First-principles data

With r2SCAN meta-GGA, we obtain for the (100) surface of La₁₆VSi₁₁ (lanthanum vanadium silicide) (space group P4̄) (remark: perhaps lowered by a distortion) a surface formation energy of 0.85 J/m2.
Calculations on β-bismuth tantalate with r2SCAN meta-GGA yield a net magnetic moment μ of 0.00 μ_B/atom.